First-principles data

compound & space group & system & functional & remark & surface energy γ [J m-2] \\
\hline
CaNi2In2 & I4/mmm & (100) surface, 8.6 Å film & HISS & doubtful: it includes the strain energy of another functional's geometry & 0.96 \\